Simulation summary

According to r²SCAN, AuCu3Eu2Ge4 [C222, no. 21] (remark: doubtful: it includes the strain energy of another functional's geometry) has an E_mix (ref. EuCu2Ge2 and EuAu2Ge2, both I4/mmm) of 0.487 meV/atom.